Calculated properties

V2NbTaC3 (R3m, #160) / PET-MAD-S 1.6 (machine-learned potential) / G_Hill: 119.5 GPa / Hill Young's modulus E_H: 303.1 GPa / elastic tensor component C11: 425.6 GPa / elastic tensor component C12: 117.4 GPa / elastic tensor component C13: 122.0 GPa / elastic tensor component C33: 387.7 GPa
Ga3AlP2Bi2 (P3m1) / r2SCAN+rVV10 / electronic density of states near the Fermi level (within about 0.2 eV): 0.093 states/eV per atom
InAlGa2TeSe3 (Cm), +1.6% biaxial strain in the (100) plane / rVV10 / energy relative to the unstrained structure: 3.489 meV per atom / avg. in-plane stress (+ = tension): 1.190 GPa
Al4Pt3Co (R3, #146) / r2SCAN+rVV10 / atomic volume: 13.8 Å3/atom
Rb3CsH4Se4 (P1, #1), -2% strain applied along the [100] axis / r2SCAN (remark: without LO-TO splitting) / highest phonon wavenumber at q = 0 (without LO–TO splitting): 2365 cm⁻¹
PtW2 (I4/mcm, #140) / PBEsol / B_0: 303 GPa
SbO2At (Cmcm, #63), biaxially strained by +1% in the (001) plane / HSE06+D3(BJ) / energy relative to the unstrained structure: 2.712 meV per atom / avg. in-plane stress (+ = tension): 2.235 GPa
MoAl (Fd-3m) / AM05 / atomic volume: 14.7 Å3/atom
InZnAgZr (Cmm2, #35) / SOGGA / atomic volume: 18.1 Å3/atom
PN2Br5 (P1) / rVV10 / softest optical mode frequency at q = 0 (negative if unstable): 42.05 cm⁻¹
BeZnSe2 (Pmc21) / PBEsol / softest optical mode frequency at q = 0 (negative if unstable): 60.08 cm⁻¹ / average κ_L at 300 K: 18.50 W/mK / average κ_L at 300 K (isotopically pure): 20.12 W/mK
GaBN2 (P-4m2, #115) / r2SCAN / in-plane (⊥ c) lattice thermal conductivity at 300 K: 85.80 W/mK / average κ_L at 300 K (isotopically pure): 87.82 W/mK
Al5Ta3 (Pmmm, #47) / r2SCAN / calculated VBM–CBM gap: 0.00 eV
SnMgO3 (P21/m, #11), -1.6% strain applied along the [010] axis / r2SCAN / softest optical mode frequency at q = 0 (negative if unstable): 93.83 cm⁻¹
RhSi2 (I4/mcm, #140) / r2SCAN / calculated VBM–CBM gap: 0.00 eV
In5Ga2P5As2 (R3m), -0.75% biaxial strain in the (0001) plane / r2SCAN+D3(BJ)-ATM / energy relative to the unstrained structure: 1.305 meV per atom / avg. in-plane stress (+ = tension): -1.144 GPa
ScNbO4 (C2/c) / r2SCAN / average electron effective mass: 1.55 m₀
Ga2BP3 (Cmc21, #36), under uniaxial strain of +1.5% in the [010] direction, other dimensions fixed / r2SCAN (remark: without LO-TO splitting) / highest phonon wavenumber at q = 0 (without LO–TO splitting): 680 cm⁻¹
Ga2Cu2CaLa (P-3m1, #164) / r2SCAN+D3(BJ)+SOC / formation enthalpy: -0.40 eV/atom
CuIrMg4 (I422, #97), under 2.5 GPa pressure / r2SCAN / a-axis lattice constant: 6.265 angstrom / unit-cell parameter c: 5.320 angstrom / ρ: 5.613 g/cm³ / average nearest-neighbor distance: 2.665 angstrom / shortest Mg–X distance (X in the first shell): 2.668 angstrom / d_max from Mg to its first coordination shell: 3.448 angstrom
Ge5C (P21, #4) / PBEsol (remark: without LO-TO splitting) / highest phonon wavenumber at q = 0 (without LO–TO splitting): 571 cm⁻¹
InLuY2O (P4/mmm, #123) / SevenNet-l3i5 (machine-learned potential) / atomic volume: 21.6 Å3/atom
ordered Si0.5Sn0.5 (P-6m2, #187), under 3 GPa pressure / PBEsol / softest optical mode frequency at q = 0 (negative if unstable): 36.12 cm⁻¹ / average κ_L at 300 K: 43.88 W/mK / in-plane (⊥ c) lattice thermal conductivity at 300 K: 49.37 W/mK / lattice thermal conductivity κ_L along c at 300 K: 32.89 W/mK / average κ_L at 300 K (isotopically pure): 49.90 W/mK
TiCrSi3C5 (P3m1, #156) / N12 / atomic volume: 10.7 Å3/atom
zinc-blende AlN, strained +1.2% in shear between [001] and [110] / HSE06+BSE / real part of the complex refractive index at 589 nm with excitonic effects: 2.274 [measured: unstrained AlN (P63mc): refractive index 2.15 (at 413.3 nm)]
Mg3Rb2CsH9 (R3m, #160) / DD-RSH-CAM / calculated VBM–CBM gap: 5.09 eV
LaTaO4 (C2/m) / revPBE0 / calculated VBM–CBM gap: 6.03 eV
La2NiZnSi2 (Pmm2) / OFR2 / calculated VBM–CBM gap: 0.00 eV
Ag2SrSe2 (I4/mmm, #139) / LDA / atomic volume: 21.7 Å3/atom
ordered TiSi0.75Ge0.25 (Cmmm, #65) / PBEsol / electronic density of states near the Fermi level (within about 0.2 eV): 0.574 states/eV per atom
Al4In2Se3S3 (Cm, #8) / r2SCAN+D3(BJ) / average nearest-neighbor distance for sulfur atoms: 2.316 angstrom / average nearest-neighbor distance for selenium atoms: 2.409 angstrom
AlInHg2Cl4 (Cm, #8) / r2SCAN / B_0: 9 GPa